Simulation summary

Task: estimate the r2SCAN with spin–orbit coupling result for MoNiP8 [P-31c] (remark: The undoped crystal's own electrons and holes change the coefficient by 10 μV/K or more up to 10²¹ per cm³ at 300 K, up to 10²¹ at 600 K and up to 10²¹ at 900 K, and the second set's often at heavier doping and lower temperature too. Those values hang on the overlap, and on giving electrons and holes the same relaxation time. r2SCAN can close a real gap. HSE06 gives these bands no gap).
Answer: intrinsic conductivity per unit relaxation time (σ/τ) at room temperature 38 ×10¹⁸ per Ω m s, intrinsic conductivity per unit relaxation time (σ/τ) at T = 600 K 48 ×10¹⁸ per Ω m s and intrinsic conductivity per unit relaxation time (σ/τ) at T = 900 K 59 ×10¹⁸ per Ω m s

Task: estimate the HSE06 with spin–orbit coupling result for the indium aluminum selenide InAlSe<sub>2</sub> [I4/mcm, #140].
Answer: ratio of a-axis electrical conductivity to relaxation time at room temperature without doping 16 ×10¹⁸ per Ω m s, ratio of a-axis electrical conductivity to relaxation time at 600 K without doping 17 ×10¹⁸ per Ω m s, ratio of a-axis electrical conductivity to relaxation time at 900 K without doping 18 ×10¹⁸ per Ω m s, intrinsic σ/τ along c at room temperature 72 ×10¹⁸ per Ω m s, intrinsic σ/τ along c at 600 K 76 ×10¹⁸ per Ω m s and intrinsic σ/τ along c at 900 K 85 ×10¹⁸ per Ω m s

Task: estimate the r2SCAN with spin–orbit coupling result for the zinc phosphide ZnP [Pbca, #61] (remark: The undoped crystal's own electrons and holes change the coefficient by 10 μV/K or more up to 10¹⁸ per cm³ at 900 K, and the second set's often at heavier doping and lower temperature too. Those values hang on the gap, and on giving electrons and holes the same relaxation time. r2SCAN usually makes a gap too narrow. HSE06 gives these bands a gap of 1.41 eV).
Answer: ratio of a-axis electrical conductivity to relaxation time at 600 K without doping 0.00037 ×10¹⁸ per Ω m s, ratio of a-axis electrical conductivity to relaxation time at 900 K without doping 0.020 ×10¹⁸ per Ω m s, intrinsic electrical conductivity in the b direction divided by the relaxation time at 600 K 0.00036 ×10¹⁸ per Ω m s, intrinsic electrical conductivity in the b direction divided by the relaxation time at 900 K 0.021 ×10¹⁸ per Ω m s, intrinsic σ/τ along c at 600 K 0.00046 ×10¹⁸ per Ω m s and intrinsic σ/τ along c at 900 K 0.024 ×10¹⁸ per Ω m s

Task: estimate the r2SCAN with spin–orbit coupling result for Hf<sub>2</sub>N<sub>2</sub>Se [P6<sub>3</sub>/mmc, #194] (remark: The undoped crystal's own electrons and holes change the coefficient by 10 μV/K or more up to 10¹⁸ per cm³ at 900 K, and the second set's often at heavier doping and lower temperature too. Those values hang on the gap, and on giving electrons and holes the same relaxation time. r2SCAN usually makes a gap too narrow. HSE06 gives these bands a gap of 1.42 eV).
Answer: intrinsic conductivity per unit relaxation time (σ/τ) at T = 600 K 0.00063 ×10¹⁸ per Ω m s and intrinsic conductivity per unit relaxation time (σ/τ) at T = 900 K 0.023 ×10¹⁸ per Ω m s